Compound	Symmetry	Method	V/N [Å3/atom]
BaCu2HfTe4	I222	r2SCAN	33.5
GaAl2N3	Immm	PET-OMAD-S (machine-learned potential)	8.7
ZnAg3	Pm-3m	r2SCAN	16.5
NaScRuH6	F-43m	r2SCAN+SOC	8.5